Computed values

When Mg_Hf in monoclinic hafnium oxide (net charge -2 e) is calculated with r2SCAN meta-GGA (remark: such values missed their lab check, which had only other elements; the frozen core may make Hf's shifts 10 to 20% too large), the initial-state Hf 4f binding-energy shift from the perfect crystal (one atom 3.2 Å from the defect's centre) is -0.58 eV, the initial-state Hf 4f binding-energy shift from the perfect crystal (mean over 2 atoms 3.4 Å from the defect's centre, the lower in value of 2 sorts there) is -0.56 eV, the initial-state Hf 4f binding-energy shift from the perfect crystal (mean over 2 atoms 3.4 Å from the defect's centre, the higher in value of 2 sorts there) is -0.45 eV, the initial-state Hf 4f binding-energy shift from the perfect crystal (one atom 3.5 Å from the defect's centre) is -0.47 eV and the initial-state Hf 4f binding-energy shift from the perfect crystal (one atom 3.6 Å from the defect's centre) is -0.50 eV.